Calculated properties

1. transition state for the gas-phase ligand-exchange reaction ReF₆ + BCl₃ → ReClF₅ + BCl₂F, doublet path, step 1 of 2: ωB97X-D3(BJ) B-F bond distance (bond that forms during the reaction) 1.86 angstrom, bond order (Mayer) of the B–F bond formed on going from reactants to products 0.35